Simulation summary

1. MgZr2Zn (space group P4/mmm): SG4 (remark: doubtful) mean Fermi velocity 3.564 10⁵ m/s
2. CsCl-type TiIr: HISS (remark: doubtful) mean Fermi velocity 3.176 10⁵ m/s
3. ordered Ti0.5Zr0.5Zn (space group Fm-3m), on the lattice of HfZrZn2: DFT (LDA) (remark: doubtful) mean Fermi velocity 2.562 10⁵ m/s
4. Hf2TiRh (space group P4/mmm): DFT-PBEsol (remark: doubtful) mean Fermi velocity 2.595 10⁵ m/s